crystal; space group; method; result
Mo2Ru5GaB2; P4/mbm; r²SCAN; "mean Bader charge (Mo) 0.90 e; mean Bader charge (Ru) -0.39 e; mean Bader charge (Ga) 0.43 e; mean Bader charge (B) -0.15 e"
Li7SbAs4; C2/c; r²SCAN; "mean Bader charge (Li) 0.87 e; mean Bader charge (Sb) 0.52 e; mean Bader charge (As) -1.65 e"
Hg2Cd; I4/mmm; r²SCAN; "mean Bader charge (Hg) -0.20 e; mean Bader charge (Cd) 0.40 e"
Mn16SiC4; C2/m; r²SCAN; "mean Bader charge (Mn) 0.44 e; mean Bader charge (Si) -0.88 e; mean Bader charge (C) -1.55 e"
C13H12N2O2; P-1; r²SCAN+rVV10; "mean Bader charge (C) 0.31 e; mean Bader charge (H) 0.06 e; mean Bader charge (O) -1.12 e; mean Bader charge (N) -1.24 e"
Y2Cu2Au; P4/mbm; r²SCAN; "mean Bader charge (Y) 1.66 e; mean Bader charge (Cu) -0.96 e; mean Bader charge (Au) -1.40 e"
ordered K0.75Na0.25TlBr2; R-3m; r²SCAN+rVV10; "mean Bader charge (K) 0.83 e; mean Bader charge (Na) 0.89 e; mean Bader charge (Tl) 0.67 e; mean Bader charge (Br) -0.76 e"
Y4Fe2InGe4; C2/m; r²SCAN; "mean Bader charge (Y) 1.59 e; mean Bader charge (Fe) 0.00 e; mean Bader charge (In) -0.64 e; mean Bader charge (Ge) -1.43 e"
CsMgPdF6; Imma; r²SCAN; "mean Bader charge (Cs) 0.95 e; mean Bader charge (Mg) 1.80 e; mean Bader charge (Pd) 1.63 e; mean Bader charge (F) -0.73 e"
HfRu3Al2; P4/mmm; r²SCAN; "mean Bader charge (Hf) 1.58 e; mean Bader charge (Ru) -1.79 e; mean Bader charge (Al) 1.90 e"
ordered Ta0.5Nb0.5W; F-43m; r²SCAN; "mean Bader charge (Ta) 0.48 e; mean Bader charge (Nb) 0.56 e; mean Bader charge (W) -0.52 e"
V4NiAuC2; P-6m2; r²SCAN; "mean Bader charge (V) 1.29 e; mean Bader charge (Ni) -0.77 e; mean Bader charge (Au) -0.83 e; mean Bader charge (C) -1.79 e"
La3AlCrS7; P63; r²SCAN; "mean Bader charge (La) 1.95 e; mean Bader charge (Al) 2.35 e; mean Bader charge (Cr) 1.19 e; mean Bader charge (S) -1.34 e"
MgPtAgZn; F-43m; r²SCAN; "mean Bader charge (Mg) 1.62 e; mean Bader charge (Pt) -1.58 e; mean Bader charge (Ag) -0.43 e; mean Bader charge (Zn) 0.39 e"
Pd16S7; I-43m; r²SCAN; "mean Bader charge (Pd) 0.17 e; mean Bader charge (S) -0.38 e"
KV2SbO8; Pnma; r²SCAN; "mean Bader charge (K) 0.90 e; mean Bader charge (V) 2.28 e; mean Bader charge (Sb) 3.19 e; mean Bader charge (O) -1.08 e"
CePaAsN2; I4mm; r²SCAN; "mean Bader charge (Ce) 1.93 e; mean Bader charge (Pa) 2.39 e; mean Bader charge (As) -1.36 e; mean Bader charge (N) -1.48 e"
ScGaAl6; Cmmm; r²SCAN; "mean Bader charge (Sc) 1.29 e; mean Bader charge (Ga) -1.05 e; mean Bader charge (Al) -0.04 e"
Sr2Ir2Ga; C2/c; r²SCAN; "mean Bader charge (Sr) 1.31 e; mean Bader charge (Ir) -1.39 e; mean Bader charge (Ga) 0.16 e"
NaYNiWO6; P21; r²SCAN+U; "mean Bader charge (Na) 0.89 e; mean Bader charge (Y) 2.26 e; mean Bader charge (Ni) 1.38 e; mean Bader charge (W) 3.16 e; mean Bader charge (O) -1.28 e"
BaPdInGa; R3m; r²SCAN; "mean Bader charge (Ba) 1.21 e; mean Bader charge (Pd) -0.94 e; mean Bader charge (In) -0.16 e; mean Bader charge (Ga) -0.11 e"
ScMg4Ag; P4/mmm; r²SCAN; "mean Bader charge (Sc) 0.77 e; mean Bader charge (Mg) 0.38 e; mean Bader charge (Ag) -2.29 e"
Tl2Sr3Br8; C2/m; r²SCAN+rVV10; "mean Bader charge (Tl) 0.73 e; mean Bader charge (Sr) 1.58 e; mean Bader charge (Br) -0.78 e"
Ga2GeO4; Ama2; r²SCAN; "mean Bader charge (Ga) 1.95 e; mean Bader charge (Ge) 1.36 e; mean Bader charge (O) -1.32 e"
Cs4Re6(CN)4S9; P-1; r²SCAN+rVV10; "mean Bader charge (Cs) 0.88 e; mean Bader charge (Re) 1.02 e; mean Bader charge (C) 0.70 e; mean Bader charge (N) -1.44 e; mean Bader charge (S) -0.75 e"
CrNpOSe2; C2/m; r²SCAN; "mean Bader charge (Cr) 1.32 e; mean Bader charge (Np) 2.01 e; mean Bader charge (O) -1.32 e; mean Bader charge (Se) -1.00 e"
Ba3SrNb2O9; P63/mmc; r²SCAN; "mean Bader charge (Ba) 1.61 e; mean Bader charge (Sr) 1.62 e; mean Bader charge (Nb) 2.77 e; mean Bader charge (O) -1.33 e"
NpIn7; Fm-3m; r²SCAN; "mean Bader charge (Np) 1.09 e; mean Bader charge (In) -0.16 e"
Y3Pd5; P-62m; r²SCAN; "mean Bader charge (Y) 1.75 e; mean Bader charge (Pd) -1.05 e"
C2H2O4Pb; P212121; r²SCAN+rVV10; "mean Bader charge (Pb) 1.54 e; mean Bader charge (H) 0.10 e; mean Bader charge (C) 1.68 e; mean Bader charge (O) -1.27 e"
Sr2Ni4InSn3; P-4m2; r²SCAN; "mean Bader charge (Sr) 1.38 e; mean Bader charge (Ni) -0.56 e; mean Bader charge (In) 0.06 e; mean Bader charge (Sn) -0.20 e"
Mg6PdPt; R-3m; r²SCAN; "mean Bader charge (Mg) 1.46 e; mean Bader charge (Pd) -4.14 e; mean Bader charge (Pt) -4.61 e"